Calculated properties

Q: What does GGA-PBE give for ordered In0.5Al0.5P0.5Sb0.5 (No. 25) (biaxial ε∥ = +1.5%, (010) plane)?
A: The energy relative to the unstrained cell is 3.862 meV/atom and the mean in-plane stress, positive in tension is 1.616 GPa.

Q: What does MACE-MPA-0 (machine-learned potential) give for In3GaPSb3 (Pmm2) (+0.75% biaxial strain in the (001) plane)?
A: The energy relative to the unstrained cell is 0.612 meV/atom and the mean in-plane stress, positive in tension is 0.408 GPa.